rhombohedral SrBa₃Si₈ [R32, rhombohedral] was studied in PET-OMat-S (machine-learned potential), where its energy of formation equals -0.3 eV/atom.

CSi3 [P3m1] (+5.4% shear strain between [0001] and [1-100]) was studied in Tersoff (force field), where its energy relative to the unstrained cell equals 8.927 meV/atom and its shear stress equals 3.680 GPa.